{"compound": "Ni at the Σ5 (210)[001] symmetric tilt grain boundary of Rh (fcc)", "system": "on Rh sites, solute coverage 6.19 atoms/nm²", "method": "LDA", "remark": "the solute changed the boundary's structure; the functionals differ on the solute's moment", "Ni impurity moment [μB]": 0.00}